Simulation summary

crystal, symmetry, case, functional, remark, result
MgAl2O4 spinel, Fd-3m, Mo on Al's site, DD-RSH-CAM, -, zero phonon line (electron capture at charge +1) 4.84 eV; relaxation energy (electron capture at charge +1) 1.20 eV; mean phonon energy (electron capture at charge +1) 92 meV; lower bound on the Huang Rhys factor (electron capture at charge +1) 13.0; classical barrier to nonradiative capture (electron capture at charge +1) 2.77 eV; emission peak if radiative (electron capture at charge +1) 3.64 eV
cubic BN, "F-43m, #216", Ru_{i}, DD-RSH-CAM, a lower state may be missing; a charge may not be stable; this method missed its lab check on levels, zero phonon line (hole capture at charge +1) 4.15 eV; relaxation energy (hole capture at charge +1) 0.85 eV; mean phonon energy (hole capture at charge +1) 111 meV; lower bound on the Huang Rhys factor (hole capture at charge +1) 7.7; classical barrier to nonradiative capture (hole capture at charge +1) 3.18 eV; emission peak if radiative (hole capture at charge +1) 3.29 eV